Computed values

Sn3Si3C4Ge2 (Pmm2)
functional: LDA
near-Fermi-level density of states (DOS, window half-width ≈ 0.4 eV): 0.142 states/eV per atom

NaGeSb (P63mc)
functional: PBEsol
E_form: -0.2 eV/atom

SiCl2F3At (Cmce), at 0.5 GPa
functional: HSE06+D3
remark: doubtful: the cell isn't fully relaxed
mean atomic volume: 23 Å³/atom

CrVO4-type AlPO4
functional: MS1
calculated lowest direct bandgap: 6.084 eV